HSE gives a vacancy on the oxygen sublattice in Ca2SnO4 (space group #55) (site 4g at 0.23 0.05 0) (remark: further charges may be stable) an emission width at 300 K (hole capture at charge +1) of 0.65 eV.
HSE predicts that interstitial magnesium in α-Mg2SiO4 (remark: further charges may be stable) has a transition level above valence band (+2/+1) of 5.73 eV, a transition level below conduction band (+2/+1) of 0.96 eV, a transition level above valence band (+1/0) of 6.37 eV and a transition level below conduction band (+1/0) of 0.32 eV.
r2SCAN+rVV10 gives the Sr3Pd2Sb4(100) surface (space group #12) (top layer half a plane of Sr, then Sb) a work function of 3.3 eV.
r2SCAN+rVV10 gives Ba8CuAu3 (space group R-3m) a layer strain when freed of 1.0 %, a layer spacing in the crystal of 7.46 Å and a shortest contact between layers of 4.74 Å.
r2SCAN+rVV10 with HSE06 band edges predicts that fluorine-site sulfur in ZrSnF6 (space group #13) (site 4g at 0.24 0.31 0.42) (remark: further charges may be stable) has a zero phonon line (electron capture at charge 0) of 3.09 eV, a relaxation energy (electron capture at charge 0) of 1.29 eV, a mean phonon energy (electron capture at charge 0) of 49 meV, a lower bound on the Huang Rhys factor (electron capture at charge 0) of 26.4, a classical barrier to nonradiative capture (electron capture at charge 0) of 0.63 eV and an emission peak if radiative (electron capture at charge 0) of 1.80 eV.
r²SCAN predicts that the La2Ni4SnSb3(112) surface (space group #115) (top layer NiSb, then La2Ni2SnSb) has a tensile surface stress averaged over directions of 0.1 N/m.
HSE predicts that Ti on Zr's site next to interstitial O in monoclinic ZrO2 (space group P21/c) has a metastable transition level above valence band (0/-1) of 2.74 eV, a metastable transition level below conduction band (0/-1) of 2.47 eV, a metastable transition level above valence band (-1/-2) of 1.98 eV and a metastable transition level below conduction band (-1/-2) of 3.23 eV.
r2SCAN+U gives the (010) surface of Rb2Ni(SeO4)2·6H2O (space group P21/c) (ending in O over OH) a moment within spheres of topmost atoms (Ni) of 1.73 μB.
r2SCAN with HSE06 band edges gives zirconium-site gallium in ordered Hf0.5Zr0.5O2 (space group #4) (remark: further charges may be stable) a transition level above valence band (+1/-1) of 1.04 eV and a transition level below conduction band (+1/-1) of 4.66 eV.
r2SCAN with HSE06 band edges gives magnesium-site nickel in ordered Mg0.25Zn0.75S (space group #215) (in the growth that favours it most) a formation energy with Fermi level in mid gap of 0.39 eV.
r²SCAN predicts that the Ca4InO5(100) surface (space group #87) (top layer CaO, then CaO and InO) has a work function of 3.6 eV.
r²SCAN predicts that a dilute Ge solute in Re3As7 (space group Im-3m) (remark: it replaces As) has a heat of solution at saturation of -0.35 eV and a change of volume of -1.7 Å³ per solute atom.